Computed values

Task: estimate the HSE06 hybrid DFT result for Cl on O's site next to Nb on Zr's site in monoclinic ZrO2 (P21/c) (charge -1, spin 1/2, on the O site with 3 Zr at a mean 2.09 Å, about C1 symmetry, nucleus: Nb with 6 O at 2.12 to 2.34 Å and 1 Cl at 2.39 Å, part of the defect and with the most spin) (remark: transition-metal guests' couplings missed their lab check; much of the isotropic part may be the PAW potential's error; the PAW potential put a test molecule's isotropic part far off; the orbital term is left out, and may be large).
Answer: smallest-magnitude principal value of the ⁹³Nb hyperfine tensor -196 MHz, ⁹³Nb principal hyperfine coupling constant of intermediate magnitude -275 MHz, ⁹³Nb HFC principal value (largest in magnitude) -453 MHz and core-polarization contribution to the ⁹³Nb isotropic hyperfine coupling constant -48.6 MHz